Computed values

Within DFT (LDA), TiNb7 (I4/mmm) is found to have a bulk modulus of 181 GPa.